Simulation summary

According to r²SCAN+U+rVV10, Cu2MnI4 (space group P-42m) has an electric field gradient Vzz at Cu of -0.49 ×10²¹ V/m², a Cu-site field-gradient asymmetry parameter of 0.19, an abs(CQ) for Cu of 2.59 MHz, a highest ν_NQR(Cu) of 1.30 MHz, an electric field gradient Vzz at Mn of 0.031 ×10²¹ V/m² and a Mn-site field-gradient asymmetry parameter of 0.00. According to r²SCAN, La2YGa2 (space group C2/m) has an electric field gradient Vzz at Y of -1.82 ×10²¹ V/m² and an Y-site field-gradient asymmetry parameter of 0.63. According to r²SCAN, InGa9Sn2 (space group P4/mmm) has an electric field gradient Vzz at In of 7.41 ×10²¹ V/m², an In-site field-gradient asymmetry parameter of 0.00, an abs(CQ) for In of 138 MHz, a highest ν_NQR(In) of 23.1 MHz, an electric field gradient Vzz at Sn of 1.31 ×10²¹ V/m² and a Sn-site field-gradient asymmetry parameter of 0.00. At the r²SCAN+rVV10 level, Fr2LiAlBi2 (space group Ibam) shows an electric field gradient Vzz at Al of 0.33 ×10²¹ V/m², an Al-site field-gradient asymmetry parameter of 0.25, an abs(CQ) for Al of 1.17 MHz, a highest ν_NQR(Al) of 0.347 MHz, an electric field gradient Vzz at Bi of -31.0 ×10²¹ V/m² and a Bi-site field-gradient asymmetry parameter of 0.12.